Within GGA-PBEsol, a neutral vacancy on the tellurium sublattice (site 1 of 2) in Mg4STe3 in Pmm2, no. 25 (32-atom cell, from the pure elements) is found to have a formation energy of 3.29 eV. Within GGA-PBEsol, a neutral vacancy on the selenium sublattice (next to 4 Mo) in Chevrel-phase Mo6AgSe8 (30-atom cell, from the pure elements) is found to have a formation energy of 2.27 eV. Within r²SCAN, a neutral Te vacancy (next to 4 Ga and 2 In) in In2GaTe2Se in I4mm (30-atom cell, from the pure elements) is found to have a formation energy of 0.70 eV. A neutral vacancy on the oxygen sublattice (site 2 of 2) in HCrO2 in Cc, no. 9 (32-atom cell, from the pure elements) was studied in MS-PBEl (remark: doubtful: it includes the strain energy of another functional's geometry), where its formation energy equals 5.05 eV. Within HSE06, a neutral vacancy on the nitrogen sublattice (site 2 of 4) in Ti3Nb2CN4 in I4mm, no. 107 (50-atom cell, from the pure elements) (remark: doubtful: it includes the strain energy of another functional's geometry) is found to have a formation energy of 2.57 eV. Within HSE06, a neutral As interstitial in BaVAsO6 in P312 (27-atom cell, from the pure elements) (remark: doubtful: it includes the strain energy of another functional's geometry) is found to have a formation energy of 0.13 eV. Within HSE06, a neutral vacancy on the nitrogen sublattice (site 3 of 3) in B3N2P in C222, no. 21 (24-atom cell, from the pure elements) (remark: doubtful: it includes the strain energy of another functional's geometry) is found to have a formation energy of 4.68 eV. A neutral Hg-on-Li antisite in LiHg2AlSe4 in I-4 (40-atom cell, from the pure elements) was studied in r²SCAN+SOC (remark: doubtful: it includes the strain energy of another functional's geometry), where its formation energy equals 2.94 eV. Within LDA, a neutral Mo-on-Te antisite (next to 3 Mo) in WMo3S4Te4 in Pmm2 (24-atom cell, from the pure elements) (remark: doubtful: it includes the strain energy of another functional's geometry) is found to have a formation energy of 5.00 eV. A neutral Cu-on-Ge antisite (site 1 of 3) in La2Cu3GaGe4 in P-4m2 (30-atom cell, from the pure elements) was studied in HSE06 (remark: doubtful: it includes the strain energy of another functional's geometry), where its formation energy equals 0.56 eV. Within HSE06, neutral antisite indium on the gallium sublattice in InGaAs2 in P-4m2, no. 115 (32-atom cell, from the pure elements) (remark: doubtful: it includes the strain energy of another functional's geometry) is found to have a formation energy of 0.22 eV. A neutral vacancy on the oxygen sublattice (site 3 of 3) in KH3Cu2P2O8F2 in C2/m, no. 12 (36-atom cell, from the pure elements) was studied in MS-B86bl (remark: doubtful: it includes the strain energy of another functional's geometry), where its formation energy equals 3.37 eV. Within r²SCAN+SOC, a neutral vacancy on the silicon sublattice in Ba2CuGeSi2 in Fmmm, no. 69 (24-atom cell, from the pure elements) (remark: doubtful: it includes the strain energy of another functional's geometry) is found to have a formation energy of 1.94 eV. A neutral vacancy on the phosphorus sublattice (site 1 of 6) in GaAl4B3P8 in Cm, no. 8 (32-atom cell, from the pure elements) was studied in MACE-MPA-0+D3(BJ) (machine-learned potential), where its formation energy equals 1.42 eV. A neutral vacancy on the palladium sublattice in HfPd3 in Pm-3m, no. 221 (32-atom cell, Hf-rich) was studied in PET-MAD-S 1.6 (machine-learned potential), where its formation energy equals 1.21 eV. Within GGA-PBEsol, a neutral vacancy on the titanium sublattice in Ti2V2W3 in R-3m, no. 166 (28-atom cell, from the pure elements) is found to have a formation energy of 3.09 eV. A neutral vacancy on the chromium sublattice in Cr2Co in I4/mmm, no. 139 (27-atom cell, Co-rich) was studied in SevenNet-0 (machine-learned potential), where its formation energy equals 1.13 eV. A neutral vacancy on the tellurium sublattice (site 1 of 5) in CdHg5SeTe5 in P1, no. 1 (24-atom cell, from the pure elements) was studied in PBEsol+D3(BJ) (remark: doubtful: it includes the strain energy of another functional's geometry), where its formation energy equals 1.80 eV. Within HSE06, neutral antisite tin on the palladium sublattice (site 3 of 4) in Pd9Sn2Bi in P4/mmm, no. 123 (24-atom cell, from the pure elements) (remark: doubtful: it includes the strain energy of another functional's geometry) is found to have a formation energy of 1.90 eV. A neutral vacancy on the selenium sublattice (site 2 of 5) in Sn3GeS3Se5 in P3m1, no. 156 (48-atom cell, from the pure elements) was studied in rVV10, where its formation energy equals 0.89 eV. Within SevenNet-0 (machine-learned potential), neutral antisite nickel on the gallium sublattice in CaNi2Ga in P6_3/mmc, no. 194 (32-atom cell, from the pure elements) is found to have a formation energy of 1.36 eV. Within GGA-PBEsol, a neutral O vacancy (site 1 of 5) in CoBiAsO5 in P-1 (32-atom cell, from the pure elements) (remark: doubtful: the cell isn't fully relaxed) is found to have a formation energy of 2.32 eV. Within r²SCAN, a neutral Sc vacancy (next to 4 Sc and 8 Y) in Y5Sc3 in P4mm (32-atom cell, Y-rich) is found to have a formation energy of 2.04 eV. Neutral antisite tin on the silver sublattice (site 4 of 6) in Ag15InSn4 in P4/mmm, no. 123 (40-atom cell, from the pure elements) was studied in r²SCAN (remark: doubtful), where its formation energy equals 0.73 eV. Within HSE06, a neutral Mn-on-Mg antisite in MgMn2Te4 in I41/amd (28-atom cell, from the pure elements) (remark: doubtful: it includes the strain energy of another functional's geometry) is found to have a formation energy of 0.42 eV. A neutral In interstitial in In2Al2P3As in Fmm2 (32-atom cell, from the pure elements) was studied in r²SCAN+SOC (remark: doubtful: it includes the strain energy of another functional's geometry), where its formation energy equals 4.65 eV. Within SevenNet-0 (machine-learned potential), a neutral vacancy on the zinc sublattice (next to 12 Ni and 4 Zn) in ZrNi8Zn3 in P3m1, no. 156 (36-atom cell, from the pure elements) is found to have a formation energy of 1.83 eV. Within r²SCAN+D3(BJ)-ATM, a neutral vacancy on the niobium sublattice in Ba4ScNb3O12 in Im-3m, no. 229 (40-atom cell, from the pure elements) is found to have a formation energy of 6.22 eV. Within GGA-PBEsol, a neutral native tin interstitial in Y4InSnC2 in P-6m2, no. 187 (32-atom cell, from the pure elements) (remark: doubtful: a reported test of magnetic order or of stability may not show what is said of it) is found to have a formation energy of -1.08 eV. Neutral antisite vanadium on the molybdenum sublattice (next to 6 Te) in Mo2V2S5Te3 in P3m1, no. 156 (36-atom cell, from the pure elements) was studied in MACE-MPA-0 (machine-learned potential) (remark: doubtful: it includes the strain energy of another functional's geometry), where its formation energy equals -0.02 eV. Within r²SCAN, a neutral interstitial lithium atom in Ca5MgS6 in C2/m, no. 12 (36-atom cell, from the pure elements) is found to have a formation energy of 1.21 eV. A neutral vacancy on the indium sublattice (site 1 of 3) in In5GaSb6 in P1, no. 1 (36-atom cell, from the pure elements) was studied in HSE06 (remark: doubtful: it includes the strain energy of another functional's geometry), where its formation energy equals 3.09 eV.